Compound; Symmetry; Case; Functional; Remark; Result
palladium monosilicide (PdSi); No. 62; MnP-type, b < a < c, (001)[010] shear, all other stress components relaxed; r2SCAN meta-GGA; "the structure may change to another form before the highest stress; past the first instability in r2SCAN"; "strain normal to the shear plane at 17.5% shear strain 6.0 %; strain normal to the shear plane at 21% shear strain 7.4 %; strain normal to the shear plane at 24.5% shear strain 8.5 %; strain normal to the shear plane at 26.6% shear strain 9.5 %; strain normal to the shear plane at 28% shear strain 10.1 %; strain normal to the shear plane at 29.8% shear strain 11.3 %"
indium arsenide (InAs); No. 216; fully relaxed (110)[001] shear deformation; r2SCAN meta-GGA; -; "strain normal to the shear plane at 1.4% shear strain 0.0 %; strain normal to the shear plane at 3.5% shear strain 0.0 %; strain normal to the shear plane at 7% shear strain 0.0 %; strain normal to the shear plane at 10.5% shear strain 0.1 %; strain normal to the shear plane at 14% shear strain 0.2 %; strain normal to the shear plane at 17.5% shear strain 0.4 %"
NbN; Fm-3m; under a constant hydrostatic pressure of 8 GPa, in shear on (110) along [1-10], other stresses relaxed, stress and strain counted from the hydrostatic state; r2SCAN meta-GGA; in r2SCAN the structure is unstable, or nearly so, even before it's strained; "strain normal to the shear plane at 1.4% shear strain 0.1 %; strain normal to the shear plane at 3.5% shear strain 0.3 %; strain normal to the shear plane at 7% shear strain 1.4 %; strain normal to the shear plane at 10.5% shear strain 2.9 %; strain normal to the shear plane at 14% shear strain 4.9 %; strain normal to the shear plane at 17.5% shear strain 8.0 %"
aluminum nitride (AlN); No. 186; ordered alloy formed by replacing 1 out of every 2 Al atoms with B, wurtzite-type AlBN2, charge-neutral Cm cell, B ordered in full (0001) layers, (10-10)[-12-10] shear with the remaining stresses relaxed to zero; r2SCAN meta-GGA; "the cell distorts with no load, and only one orientation of that was followed; B has broken a bond, so the cell is no longer wurtzite"; "strain normal to the shear plane at 15.8% shear strain 5.3 %; strain normal to the shear plane at 17.5% shear strain 5.7 %"
calcium oxide (CaO); No. 225; fully relaxed (001)[110] shear deformation; r2SCAN meta-GGA; -; "strain normal to the shear plane at 21% shear strain 1.2 %; strain normal to the shear plane at 24.5% shear strain 1.7 %; strain normal to the shear plane at 28% shear strain 2.1 %; strain normal to the shear plane at 31.5% shear strain 2.6 %"
tantalum disilicide (TaSi2); No. 180; C40 structure, (11-20)[0001] shear, all other stress components relaxed; r2SCAN meta-GGA; -; "strain normal to the shear plane at 22.8% shear strain 0.3 %; strain normal to the shear plane at 24.5% shear strain -0.4 %"